orthorhombic Mo2C in #60, point defect Hf_Mo, element-rich limits at μi = μi(pure element) or where a vacancy formation energy reaches zero, other compounds neglected
functional: r²SCAN
remark: not checked against measurements
solution energy of Hf under Mo-rich conditions, relative to bulk Hf: -1.14 eV
solution energy of Hf under C-rich conditions, relative to bulk Hf: -1.39 eV

Ru2Al3 in I4/mmm, Na on Al's site, the lowest of the inequivalent sites, rich limits set by the pure elements or spontaneous vacancies, ignoring other compounds
functional: optB86b-vdW on r2SCAN geometries
remark: not checked against measurements
solution energy of Na under Ru-rich conditions, relative to bulk Na: 2.31 eV
solution energy of Na under Al-rich conditions, relative to bulk Na: 3.43 eV

amorphous-phase LaAlO3, one N2 molecule, lowest-energy site in one cell, centered 2.43 Å from the nearest atom of the pristine glass, shortest contact N–O 2.57 Å
functional: r2SCAN+rVV10
remark: not checked against measurements; a learned potential made the glass; bonds of the glass change
E_sol (vs. free gas, < 0 if bound): 1.03 eV
vibrational zero-point contribution to the solution energy E_sol: 0.07 eV

NbSi2 in P6222, interstitial Fe
functional: RPBE on r2SCAN geometries
remark: not checked against measurements
solution energy of Fe relative to bulk Fe: 1.47 eV

Na_i in amorphous Hf41Si11N48, geometry-optimized from the largest cavities, site average
functional: RPBE on r2SCAN geometries
remark: not checked against measurements; a learned potential made the glass
E_sol (ref. bulk Na): 0.75 eV

hexagonal Ti5Si3 in #193, point defect Ir_Si
functional: RPBE on r2SCAN geometries
remark: not checked against measurements
Ir impurity formation energy, referenced to bulk Ir and bulk Si: 0.74 eV

hexagonal HfB2 in #191, point defect Si_B, element-rich limits at μi = μi(pure element) or where a vacancy formation energy reaches zero, other compounds neglected
functional: r²SCAN
remark: not checked against measurements; may not be converged with the cell's size
solution energy of Si under Hf-rich conditions, relative to bulk Si: 1.21 eV
solution energy of Si under B-rich conditions, relative to bulk Si: 2.82 eV

Rh_i in amorphous Si4O5N2, charge state +3, EF at midgap, averaged over the lowest-energy site of each cell
functional: HSE06 on r2SCAN geometries
remark: not checked against measurements; a learned potential made the glass
solution energy relative to an isolated Rh atom: 3.62 eV